LDA run on TaSi2C3 in P3m1 (remark: doubtful: it includes the strain energy of another functional's geometry) finished: E_form = 0.53 eV/atom
PBE+U run on Gd2Au3In5 in P-4m2 finished: E_form = -0.31 eV/atom